First-principles data

[r2SCAN] Si2CN4 [Aea2], In_C defect: d_min(In–N), q = -1 = 1.90 angstrom, In dopant offset from the lattice site at q = -1 = 1.02 angstrom, d_min(In–N), q = -2 = 2.01 angstrom, In dopant offset from the lattice site at q = -2 = 1.20 angstrom, d_min(In–N), q = -3 = 1.99 angstrom, In dopant offset from the lattice site at q = -3 = 1.24 angstrom